formula; symmetry; case; theory; remark; formation energy [eV]
Pb2CdSeTe2; P3m1, trigonal; neutral interstitial O (O_i), 24-atom cell, chemical potentials of the pure elements; r²SCAN; -; -0.79
Zn4S3Se; Cm, monoclinic; neutral vacancy on the Se sublattice (VSe) (site 1 of 2), 32-atom cell, chemical potentials of the pure elements; GGA-PBEsol; -; 3.26
Cr2Ta2C3; P-1, triclinic; neutral native Cr interstitial (Cr_i), 35-atom cell, chemical potentials of the pure elements; r²SCAN; -; 4.47
InMnTiS3; Cmcm, orthorhombic; neutral native In interstitial (In_i), 36-atom cell, chemical potentials of the pure elements; r²SCAN; "not the ground state; doubtful: it includes the strain energy of another functional's geometry"; 3.83
ScAl5N6; P3m1; neutral Al vacancy (site 3 of 5), 48-atom cell, from the pure elements; GGA-PBEsol; doubtful; 9.19
Au4Cu; C2/m, monoclinic; neutral interstitial H (H_i), supercell of 30 atoms, under gold-rich conditions; r2SCAN+SOC; -; 0.82
La2Ni3IrSn4; P-4m2, tetragonal; neutral vacancy on the La sublattice (VLa), 30-atom cell, chemical potentials of the pure elements; PET-OMat-S (machine-learned potential); -; 3.85
Hf2Ni3CuAl2; P3m1; neutral Al vacancy (next to 6 Ni), 32-atom cell, from the pure elements; LDA; doubtful: it includes the strain energy of another functional's geometry; 3.63
CsIn3; F222, orthorhombic; neutral vacancy on the In sublattice (VIn) (6-fold site), supercell of 24 atoms, under indium-rich conditions; GGA-PBEsol; doubtful: a label or description may not fit the structure that was computed; 0.70
La2Ni3Zn5; P-4m2, tetragonal; neutral native Ni interstitial (Ni_i), 30-atom cell, chemical potentials of the pure elements; GGA-PBEsol; -; 0.14
Sc4SiTe3; P2/c; neutral Si vacancy, 32-atom cell, from the pure elements; GGA-PBEsol; -; 3.03
Nb6FeAs2; P31m, trigonal; neutral vacancy on the As sublattice (VAs), 27-atom cell, chemical potentials of the pure elements; HSE; doubtful: it includes the strain energy of another functional's geometry; 3.77
In6AsSb5; C2, monoclinic; neutral vacancy on the Sb sublattice (VSb) (site 5 of 5), 36-atom cell, chemical potentials of the pure elements; N12; doubtful: it includes the strain energy of another functional's geometry; 2.54
RbNaCuP; P21/m, monoclinic; neutral vacancy on the Cu sublattice (VCu), 32-atom cell, chemical potentials of the pure elements; HSE; doubtful: it includes the strain energy of another functional's geometry; 1.75
Ga3P2As; P3m1, trigonal; neutral As antisite on the Ga site (AsGa) (site 4 of 6), 48-atom cell, chemical potentials of the pure elements; r²SCAN; -; 2.54
VPt12Au3; P4/mmm, tetragonal; neutral interstitial O (O_i), 32-atom cell, chemical potentials of the pure elements; LDA; doubtful: it includes the strain energy of another functional's geometry; 2.06
Na2Li2ZrO4; C2/m, monoclinic; neutral native Li interstitial (Li_i), 27-atom cell, chemical potentials of the pure elements; vdW-DF-cx; doubtful: it includes the strain energy of another functional's geometry; 1.74
Ti4NbCN4; I4/mmm, tetragonal; neutral Ti antisite on the Nb site (TiNb), 50-atom cell, chemical potentials of the pure elements; TM; doubtful: it includes the strain energy of another functional's geometry; -1.10
Ti3TaN; Pm-3m, cubic; neutral vacancy on the N sublattice (VN), 40-atom cell, chemical potentials of the pure elements; GAM; doubtful: it includes the strain energy of another functional's geometry; 2.66
CdZnSSe; P3m1; neutral Zn-on-Cd antisite (next to 4 Se), 48-atom cell, from the pure elements; PET-OMat-S (machine-learned potential); -; -0.34
SrY3Zn4; P4/mmm, tetragonal; neutral vacancy on the Y sublattice (VY) (site 3 of 3), 32-atom cell, chemical potentials of the pure elements; HSE; doubtful: it includes the strain energy of another functional's geometry; 2.30
Rb2ZnGe; Cmcm, orthorhombic; neutral native Rb interstitial (Rb_i), 32-atom cell, chemical potentials of the pure elements; N12; doubtful: it includes the strain energy of another functional's geometry; 2.00
Al4NPAs2; Pmm2, orthorhombic; neutral native Al interstitial (Al_i), 32-atom cell, chemical potentials of the pure elements; HSE; doubtful: it includes the strain energy of another functional's geometry; 1.79
TiTaPt2Al4; Pmm2, orthorhombic; neutral vacancy on the Pt sublattice (VPt) (next to 6 Al, 2 Pt, 2 Ta and 2 Ti), 32-atom cell, chemical potentials of the pure elements; vdW-DF2; doubtful: it includes the strain energy of another functional's geometry; 1.85
TeSe2; C2, monoclinic; neutral vacancy on the Se sublattice (VSe), supercell of 24 atoms, under tellurium-rich conditions; rVV10; -; 1.06
NbWS4; P1; neutral H interstitial, 36-atom cell, from the pure elements; optB88-vdW; doubtful: it includes the strain energy of another functional's geometry; -0.04
V2RhPt; Cmmm, orthorhombic; neutral Pt antisite on the Rh site (Pt_Rh), 32-atom cell, chemical potentials of the pure elements; r2SCAN+SOC; -; -0.46
Ge2Si3C2; Cm, monoclinic; neutral C antisite on the Ge site (CGe) (site 1 of 4), 42-atom cell, chemical potentials of the pure elements; AM05; doubtful: it includes the strain energy of another functional's geometry; -1.25
Ag7In3; P-1; neutral Ag vacancy (site 4 of 4), 30-atom cell, In-rich; PET-OMAD-S (machine-learned potential); -; 0.53
TaCo2Ni; P4/mmm, tetragonal; neutral Ta antisite on the Ni site (TaNi), 32-atom cell, chemical potentials of the pure elements; GGA-PBEsol; -; 1.62
La3PdIn11; P4/mmm, tetragonal; neutral vacancy on the La sublattice (VLa) (12-fold site), 30-atom cell, chemical potentials of the pure elements; PET-OMAD-S (machine-learned potential); -; 2.37
Ga5AlN5As; P3; neutral N vacancy (site 3 of 3), 36-atom cell, from the pure elements; GGA-PBEsol; -; 2.89